Calculated properties

Q: What does r2SCAN+rVV10 give for a surface O atom (bonded to 2 La, and to Hf of the adsorbate; accepting an H bond from O; 0.1 Å above the adsorbate-free surface's top heavy atom) beside the adsorbed product of the step O-H* + O-Hf(C5H5)(NMe2)2* → (O)2Hf(C5H5)(NMe2)* + HNMe2 (earlier: HfCp(NMe2)3 binds at O-H and loses NMe2 as HNMe2) on (0001) face of hexagonal-phase La2O3 after hydroxylation, with OH at an areal density of 10.0 nm⁻² (coverage 0.83 per nm²) (remark: one of several forms of this termination; the surface is metastable, as it has a lower form; the product may have lower forms)?
A: The shortest O–La bond length is 2.57 Å, the O-La bond length (max) is 2.58 Å, the d(O–Hf_ads) is 1.90 Å and the H···acceptor distance of the hydrogen bond accepted from O is 2.18 Å.